Q: What does HSE06 give for Li9(CN2)4(N3) (I-4)?
A: The calculated band gap E$_g$ is 5.01 eV.